DFT results

At the r2SCAN level, an In atom (bonded to 6 O; 3.48 Å from the defect) at an O vacancy holding one H (charge -1; as H on metal; the missing O was bonded to 2 In and 1 Zn; nearest metals In at 1.8 Å, In at 1.8 Å, Zn at 2.0 Å, Ga at 3.0 Å and Ga at 3.4 Å) in amorphous InGaZnO4 cooled from the melt at 3 K/ps (remark: not checked against measurements; a learned potential made the glass; metals trap two of the electrons, and in HSE06 such forms are almost never as stable as charge +1; without the cell's charged background, about 0.2 eV higher per unit of positive charge; with the core hole its sign may differ) shows an initial-state In 1s binding-energy shift (relative to its element's mean in the defect-free film) of -0.31 eV and an initial-state In 1s binding-energy shift (relative to the same atom without the defect) of 0.04 eV.
According to r2SCAN+rVV10, a free-standing (100) slab of antipolar orthorhombic (Pbca) Hf0.5Zr0.5O2 with 6 cation layers (indexing cell: 10.0 × 5.2 × 5.1 Å, cation order: alternating Hf/Zr planes, adsorbates: none) (remark: this method missed its lab check) has a change from the bulk in the spacing between cation layers 1 and 2 (counted from the surface, mean of both faces) of -2.2 %, a change from the bulk in the spacing between cation layers 2 and 3 (counted from the surface, mean of both faces) of 0.2 % and a change from the bulk in the spacing between cation layers 3 and 4 (counted from the surface, mean of both faces) of -0.2 %.
At the ωB97M-V/SMD//B3LYP-D4 level, the oxidation of the Ge-Si bond in the SiGe cluster model Ge(SiH3)(OH)2-SiH3 by aqueous peracetic acid (3 additional explicit water molecules, 1 M etchant, stepwise oxidation) (remark: this method missed its lab check; ωB97M-V's barriers for Ge and SiGe are far above those from measured etch rates) shows a Gibbs energy barrier at 25 °C (largest rise from the reactants or any minimum reached first) of 74.3 kJ/mol, a log10 of the Eyring rate per bond in s⁻¹ (25 °C, 1 mol/L of etchant) of -0.2 and a log10 of the second-order Eyring rate constant per bond in L mol⁻¹ s⁻¹ (25 °C, dilute limit) of -0.2.
At the scalar-relativistic r2SCAN level, an isolated pair of neutral Ne and Sn atoms (lowest electronic state found, relative to the separate atoms) (remark: not checked against measurements) shows an interaction energy (1.1 Å apart) of 55.45 eV, an interaction energy (1.2 Å apart) of 34.67 eV, an interaction energy (1.3 Å apart) of 21.84 eV, an interaction energy (1.4 Å apart) of 13.90 eV, an interaction energy (1.5 Å apart) of 8.941 eV and an interaction energy (1.6 Å apart) of 5.813 eV.
According to CCSD(T)//ωB97X-D3(BJ), the gas-phase dissociative ionization e⁻ + SF2 → SF⁺ + F + 2 e⁻ (remark: not checked against measurements) has a thermochemical threshold energy at 0 K of 13.91 eV.
According to HSE06 on r2SCAN geometries, Si (Fd-3m) (in biaxial tension in (111), equal strains in the plane, free along its normal) (remark: on a coarse k-mesh that may miss the band edges) has a band gap (at r2SCAN's highest stress) of 0.00 eV.
At the r2SCAN+rVV10 level, Ir(111), with a quarter layer of O in fcc hollows (2×2), after adsorbing 15.7 Cl per nm² (1.02 nm² supercell) (remark: a rebuilt layer, which a real surface needn't reach) shows a mean Bader charge before the modification (lifted surface Ir bonded to 4 Cl of the added atoms) of 0.23 e, a mean Bader charge after the modification (lifted surface Ir bonded to 4 Cl of the added atoms) of 1.39 e, a mean length of the intact back bonds to Ir, O before the modification (lifted surface Ir bonded to 4 Cl of the added atoms) of 2.253 Å and a mean length of the intact back bonds to Ir, O after the modification (lifted surface Ir bonded to 4 Cl of the added atoms) of 2.444 Å.
According to DD-RSH-CAM, a tantalum atom occupying a carbon lattice site (Ta_C) in 3C-SiC (remark: spin-orbit coupling matters here, and is left out; a less sure level; less sure for a partly filled d or f shell) has a transition level above valence band (+3/+1) of 0.93 eV, a transition level below conduction band (+3/+1) of 1.51 eV, a transition level above valence band (+1/0) of 2.39 eV and a transition level below conduction band (+1/0) of 0.05 eV.
At the PBEsol level, the band of the bend of SiH bonded to two Cl and O (the lower in wavenumber of 2 such; one mode per cell) at the reacting site before the step O-SiHCl2* + H2O → O-SiHCl(OH)* + HCl (earlier: SiHCl3 binds at O-H and loses Cl as HCl) on amorphous SiO2 surface with 4.1 OH groups per nm² (1.5 nm² surface cell) (remark: not checked against measurements; one small patch, and a learned potential made the glass) shows an infrared intensity (per cell, field normal to the surface) of 27 km/mol.
According to rev-vdW-DF2, scission of surface-bound Mo(CO)5 into surface-bound Mo(CO)4 and CO on Mo(110) (remark: the barrier may be too low, as DFT didn't follow the whole path) has a Mo-C distance in the transition state (breaking bond) of 2.74 Å, a magnitude of the transition state's imaginary frequency (rigid slab) of 109 cm-1, a net Bader charge on the adsorbate in the transition state of -3.48 e and a zero-point correction to the forward barrier of -0.01 eV.
According to r2SCAN+rVV10, the reaction TaCl5 → TaCl4* + Cl* on clean ruthenium (0001) surface (surface cell area 1.01 nm²) has a Bader charge of the reacting Ru atom at the transition state of -0.22 e, a Bader charge of the reacting Ta atom at the transition state of 2.02 e and a Bader charge of the reacting Cl atom at the transition state of -0.52 e.
At the r2SCAN with HSE06 band edges level, a gold atom occupying a silicon lattice site (Au_Si) in alpha-Si3N4 (substitutional on Wyckoff letter c (multiplicity 6), nitrogen coordination number 4, mean neighbour distance 1.74 Å) (remark: such peaks were too low in GaN) shows an emission peak if radiative (electron capture at charge -1) of 2.60 eV.
According to PBEsol, a hafnium atom occupying an aluminum lattice site (Hf_Al) in CuAl2 (I4/mcm, no. 140) (remark: not checked against measurements) has a formation energy relative to that of Hf's most stable site (extreme Cu-rich limit, where a native defect costs no energy) of 0.00 eV, a formation energy relative to that of Hf's most stable site (extreme Al-rich limit, where a native defect costs no energy) of 0.00 eV and a formation energy relative to that of Hf's most stable site (chemical potentials midway between their two extremes) of 0.00 eV.
According to RPBE//rev-vdW-DF2, c-CH2CH2CH2CH2CH2CH/Rh(211) (remark: the same calculation in rev-vdW-DF2 missed its lab check) has a formation energy (against CH4(g) and H2(g)) of 5.45 eV.
At the r2SCAN level, a silicon atom occupying a hafnium lattice site (Si_Hf) in monoclinic HfO2 (P21/c, no. 14) (ground-state structure at each charge state q) (remark: the supercell may bias an open shell's anisotropy; not checked against measurements) shows a lowest principal value of the elastic dipole (positive if it expands the crystal) (charge -1, Fermi level at the valence band top) of -0.8 eV, a middle principal value of the elastic dipole (positive if it expands the crystal) (charge -1, Fermi level at the valence band top) of 5.5 eV and a highest principal value of the elastic dipole (positive if it expands the crystal) (charge -1, Fermi level at the valence band top) of 8.7 eV.
According to rev-vdW-DF2//r2SCAN+rVV10, the reaction [C5H7O2]* + TiCl4 → Cl* + [C5H7O2]TiCl3* at a full inhibitor layer of acetylacetone (enol) (bound by Hacac → C5H7O2* + ½ H2; 3.4 per nm²), less one molecule per cell, on clean TiN(100) surface (surface cell area 1.78 nm²) (remark: not checked against measurements; from a constrained structure, not a true saddle) has a transition-state energy (relative to the separated reactants) of -0.40 eV.
According to r2SCAN ΔSCF on HSE06 geometries, a Ga atom (bonded to 4 N at 1.94 to 1.97 Å; 3.0 Å from the defect's centre; 5.9 Å into the GaN from the interface at the Ga face (0001) of GaN) at interstitial H (charge +1; 4.7 Å into the GaN from the interface at the Ga face (0001) of GaN) in a stack of GaN capped with SiO2 on its polar surfaces (remark: atoms' shifts narrowly missed their lab check; one small model of the interface) has a core-level Ga 2p binding-energy shift (relative to the mean line inside the GaN without the defect) of 0.38 eV.
At the HSE06 level, an adatom of Au on free-standing monolayer PdSe2 (pentagonal) (remark: such sites, shapes and spins missed their lab check) shows a net spin moment (charge +1) of 0.0 μB, a distance from the Au atom to its nearest neighbour, Se (charge +1) of 2.57 Å, a height of the Au atom above the sheet's outer atomic plane (charge +1) of 1.15 Å, a Bader charge of the Au atom (charge +1) of 0.18 e, a net spin moment (charge 0) of 1 μB and a distance from the Au atom to its nearest neighbour, Se (charge 0) of 2.38 Å.
According to r2SCAN ΔSCF, a Zn atom (neighbours O at 1.93, 1.96, 1.97 and 2.01 Å; nearest metal Zn at 2.73 Å) in amorphous In-Ga-Zn oxide (In:Ga:Zn = 5:1:6) (defect-free, quenched sample 1) (remark: not checked against measurements; a learned potential made the glass) has a core-level Zn 2p binding-energy shift (relative to its element's mean in the defect-free film) of -0.16 eV.
At the PBEsol on rescaled r2SCAN geometries level, a free-standing 1.12 nm thick (111) film of RuAl (Pm-3m, no. 221) (13 atomic planes, Al termination on each side, ordered Cl adsorption on the top surface at 6.5 atoms nm⁻², [10-1] transport at 300 K) (remark: not checked against measurements) shows a ballistic conductance per width of 11.2 G₀/nm, a ballistic conductance per cross-sectional area of 0.777 ×10¹⁵ S/m², a ratio to the bulk's ballistic conductance per area of 0.567, a ratio to the bulk's conductivity (at the same constant relaxation time) of 0.285 and a ratio to the clean film's ballistic conductance (along the same crystal direction) of 1.03.
According to ωB97X-D3(BJ), gaseous SnH3⁺ (singlet, cation of: tin trihydride) has a zero-point energy of 0.518 eV.
At the CCSD(T)//ωB97X-D3(BJ) level, the gas-phase dissociative electron attachment e⁻ + C2F3Cl → CF2CCl + F⁻ (parent molecule: chlorotrifluoroethylene) (remark: not checked against measurements) shows a thermochemical threshold energy at 0 K of 1.69 eV.
At the r2SCAN + SOC level, NbPd2 (Immm) (remark: not checked against measurements) shows a product ρλ of resistivity and mean free path (constant mean free path, along a) of 6.11 ×10⁻¹⁶ Ω m², a product ρλ of resistivity and mean free path (constant mean free path, along b) of 8.01 ×10⁻¹⁶ Ω m², a product ρλ of resistivity and mean free path (constant mean free path, along c) of 15.6 ×10⁻¹⁶ Ω m² and a product ρλ of resistivity and mean free path (constant mean free path, averaged over directions) of 8.51 ×10⁻¹⁶ Ω m².
According to harmonic transition-state theory on rev-vdW-DF2, MoNBr3* dissociation to MoNBr2* and Br* on the Mo/N termination of β-Mo2N(001) (remark: this method missed its lab check on barriers; the barrier may be far too high, as the path may not begin at the reactant's lowest pose) has a log10 of the forward rate constant in s⁻¹ (200 °C) of 9.1, a log10 of the forward rate constant in s⁻¹ (300 °C) of 9.7, a log10 of the forward rate constant in s⁻¹ (400 °C) of 10.1 and a log10 of the backward rate constant in s⁻¹ (300 °C, per site at unit coverages) of 8.5.
At the PBEsol level, the contact between the (0001) faces of hexagonal close-packed titanium and hexagonal close-packed ruthenium (lowest in energy among 3 small supercells, in bottom-up order, commensurate at 13:16 surface cells, at most 1.1% strain, 14° relative rotation of close-packed rows, roughly 50% of atoms randomly interchanged between the two interfacial monolayers) (remark: the same calculation in r2SCAN missed its lab check; the mixing is imposed, and needn't be stable) shows a work of adhesion (between the lower Ti and the upper Ru, including the energy of unmixing) of 6.09 J/m².
At the ωB97X-D3(BJ) level, gaseous GaMe2(hfac)⁺ (doublet, cation of: (hexafluoroacetylacetonato)dimethylgallium) shows a zero-point energy of 3.781 eV.
At the scalar-relativistic CCSD(T) level, a neutral Cd atom interacting with a neutral Xe atom in vacuum (lowest-energy state found, zero impact parameter, as a function of c.m. collision energy) (remark: not checked against measurements) shows a distance of closest approach (at 1 eV) of 2.717 Å, a distance of closest approach (at 3 eV) of 2.319 Å, a distance of closest approach (at 10 eV) of 1.914 Å, a distance of closest approach (at 30 eV) of 1.583 Å, a distance of closest approach (at 100 eV) of 1.259 Å and a distance of closest approach (at 300 eV) of 1.002 Å.
At the RPBE//rev-vdW-DF2 level, the reaction H2* + F* → HF* + H* on Si-terminated PtSi(011) (axes b < a < c) (remark: not checked against measurements) shows a reaction energy (each species adsorbed separately) of 0.97 eV.
At the r2SCAN level, interstitial titanium (Ti_i) in diamond-cubic Ge (Fd-3m, no. 227) (total magnetic moment 2 μB for q = +2 and 3 μB for q = +1) (remark: one charge would lose its carrier to a band; such energies were too low in their lab check) shows a vertical emission energy if radiative (electron capture at charge +2) of 0.45 eV.
At the r2SCAN on r2SCAN+rVV10 geometries level, one Ne atom in hydrogenated amorphous silicon nitride (a-SiN:H, 20 at.% H, Si44N62H26 supercell) (diffusion bottleneck in one simulation cell, ring of 9 Si + 9 N, center 1.43 Å from the nearest unperturbed host atom, closest contact d(Ne–H) = 1.96 Å) (remark: not checked against measurements; the glass is a bond-switching model) shows a barrier to permeation (highest point of the easiest path through the glass, relative to the free gas) of 0.97 eV and a barrier to diffusion (highest point of the easiest path through the glass, relative to the lowest site) of 0.92 eV.
According to r2SCAN+rVV10 with its own Born charges and ε∞, rocksalt-structured MgO ((111) film at 0% biaxial strain, space group Fm-3m, pseudocubic axes a ≤ b ≤ c, single domain at 0 K and fixed strain) (remark: not checked against measurements; r2SCAN+rVV10 misses the rise in permittivity seen in real (Be,Mg)O films) has a static permittivity along a of 9.20, a static permittivity along b of 9.20 and a static permittivity along c of 9.20.
At the r2SCAN+rVV10 level, zinc blende AlN co-doped with 8.33% Ca and 4.17% V on the cation sites (no applied stress, one SQS realization with cell contents Al42Ca4V2N48) shows a mean Bader charge of Al of 2.49 e, a mean Bader charge of V of 1.99 e, a mean Bader charge of Ca of 1.41 e and a mean Bader charge of N of -2.38 e.